DFT results

intermetallic Ir$_5$CoAl$_4$, thin film exposing the (110) face, approximately 8 Å thick
functional: PBEsol
DOS within ~0.2 eV of E$_F$: 0.714 states/eV per atom
spin polarization ratio near the Fermi energy: -23.26 %
largest on-site spin moment: 1.953 μ_B

tetragonal praseodymium manganese silicide (PrMnSi) (space group No. 129), (100) face, thickness t = 3.9 Å
functional: r2SCAN+SOC
DOS within ~0.2 eV of E$_F$: 1.167 states/eV per atom
largest on-site spin moment: 3.283 μ_B
largest single-atom μ$_{orb}$ (magnitude): 0.440 μ_B

orthorhombic intermetallic AgCuNiSn (space group No. 40)
functional: TASK
DOS within ~0.2 eV of E$_F$: 0.359 states/eV per atom

intermetallic YZn$_2$Ga, thin film exposing the (10$\bar{1}$0) face, thickness t ≈ 7 Å (ordered-cell indices), Gd substitution at the outermost Y sites
functional: HSE06
DOS within ~0.2 eV of E$_F$: 0.370 states/eV per atom
spin polarization ratio near the Fermi energy: 21.23 %
largest on-site spin moment: 7.154 μ_B

tetragonal intermetallic Ir$_8$Rh(100) (space group No. 139), thickness t = 8.1 Å
functional: PBEsol
DOS within ~0.2 eV of E$_F$: 1.151 states/eV per atom

hexagonal intermetallic La$_6$In$_2$Al(10$\bar{1}$0) (space group No. 189), thickness t = 21.9 Å
functional: HSE06
DOS within ~0.2 eV of E$_F$: 1.142 states/eV per atom

cubic intermetallic IrRhAl$_2$(110) (space group No. 225), thickness t = 10.5 Å
functional: LDA
DOS within ~0.2 eV of E$_F$: 0.407 states/eV per atom

tetragonal calcium lanthanum selenide (Ca$_4$LaSe$_5$) (space group No. 139), (110) face, thickness t = 8.9 Å
functional: r2SCAN
DOS within ~0.2 eV of E$_F$: 0.188 states/eV per atom